DFT results

1. MnGe₁₅Te₈Se₈ in P1, no. 1: r2SCAN meta-GGA mean atomic volume 25.7 Å^3/atom
2. Mg4Sb2O9 in P-3c1: HSE06 hybrid DFT mean atomic volume 10.7 Å^3/atom
3. TaBaK₅P₄ in Cc, no. 9: HSE06 hybrid DFT mean atomic volume 32.5 Å^3/atom
4. LuPdGa in Pnma: r2SCAN meta-GGA mean atomic volume 18.7 Å^3/atom